| Compound | Symmetry | System | Method | Remark | Result |
|---|---|---|---|---|---|
| Nb2Ti4Ta3 | P-3m1 | - | MS-PBEl | - | electronic DOS in a window of about ±0.2 eV centered on the Fermi energy 1.786 states/eV per atom |
| Sc2Se2Te | Immm | -1% biaxial strain parallel to (001) | SCAN+rVV10 | - | electron band mass 0.54 m₀ |
| CuCd2ScTe4 | Aem2 | - | HSE06 | - | D_calc 5.299 g/cc; ⟨d_NN⟩ 2.687 Å; unit-cell edge length a 9.045 Å; b-axis length 9.126 Å; c 12.81 Å |
| TiAlMo5 | Fmm2 | P = 6 GPa | r2SCAN | - | longest Mo–X distance (X = first-shell neighbor) 2.717 Å; volume change -2.571 % |
| Nb2Ti3N5 | P-6m2 | using the Nb2Mo3N5 cell parameters | r2SCAN | - | net magnetic moment μ 0.3 μB per atom |
| Cr2Fe3Co2 | Cm | - | MACE-MPA-0 (machine-learned potential) | doubtful: it relaxed to a cell whose proportions differ from the given one's by over 8%; without LO-TO splitting | highest-frequency Γ mode without LO–TO splitting 284 1/cm |
| InAl3Sb3As | P3m1 | +2% (11-20) biaxial strain, out-of-plane dimension fixed | PBEsol | - | strain energy 8.679 meV atom⁻¹; average in-plane normal stress (+ tensile, − compressive) 2.334 GPa |
| Ba2CoCuN2 | Pmmm | - | r2SCAN | - | unit-cell edge length a 3.641 Å; b-axis length 3.797 Å; c 8.354 Å; D_calc 6.112 g/cc; ⟨d_NN⟩ 2.165 Å |
| Tl2SnF2Cl4 | C2/m | -2% biaxial strain parallel to (001) | r2SCAN+rVV10 | - | V/N 24 Å³/atom |
| Li2CaAsP | Cm | - | HSE06 | doubtful: it includes the strain energy of another functional's geometry | relative energy vs. I4mm ordering -3.404 meV atom⁻¹ |
| CO2 | P42/mnm | P = 1 GPa | PBEsol+D3(BJ) | - | calculated minimum direct band gap 7.056 eV |
| Pd2Pb3 | P63/mmc | - | PBEsol | - | C33 117.6 GPa; C44 30.95 GPa; isotropic Poisson ratio (VRH) 0.374; speed of sound (longitudinal, polycrystalline) 3.095 km s⁻¹; speed of sound (shear waves, polycrystal) 1.387 km s⁻¹; Debye temperature from elastic constants 162.6 K |